compound & space group & functional & mean Bader atomic volume of nickel [Å^3] & mean Bader atomic volume of germanium [Å^3] \\
\hline
nickel monogermanide & P6/mmm, #191 & r²SCAN & 11.2 & 16.6 \\